Computed values

## Dy2NiSb4 (P-4m2)
derived from our DFT code (r2SCAN+rVV10), and from the RPA on the lowest face (on RPBE's orbitals, with r2SCAN+rVV10's relaxation) results
shear modulus times atomic spacing, normalized by the random-phase approximation (RPA) surface energy: 12.4

## OsAl (Pm-3m)
derived from VASP (r2SCAN), and from the RPA on the lowest face (on RPBE's orbitals, with r2SCAN's relaxation) results
shear modulus times atomic spacing, normalized by the random-phase approximation (RPA) surface energy: 11.29

## TaPd (P4/nmm)
derived from our DFT code (r2SCAN), and from the RPA on the lowest face (on RPBE's orbitals, with r2SCAN's relaxation) results
shear modulus times atomic spacing, normalized by the random-phase approximation (RPA) surface energy: 8.4

## BaTl2Sb (P4mm)
derived from our DFT code (r2SCAN+rVV10), and from the RPA on the lowest face (on RPBE's orbitals, with r2SCAN+rVV10's relaxation) results
shear modulus times atomic spacing, normalized by the random-phase approximation (RPA) surface energy: 12.4